Task: estimate the rev-vdW-DF2 result for the band of the O-H stretch of hydrogen-bonded OH bonded to Si (the higher in wavenumber of 2 such; one mode per cell) at the reacting site after the step O-Ru(C5H5)(CO)2* + H2O → O-Ru(OH)(CO)2* + CpH (earlier: RuCpEt(CO)2 binds at O-H and loses Et as C2H6) on (101) surface of α-cristobalite SiO2 with 4.9 Q³ silanols/nm² (simulation cell of 1.6 nm²) (remark: not checked against measurements; the product may have lower forms).
Answer: surface-normal component of the infrared intensity per cell 0.1 km/mol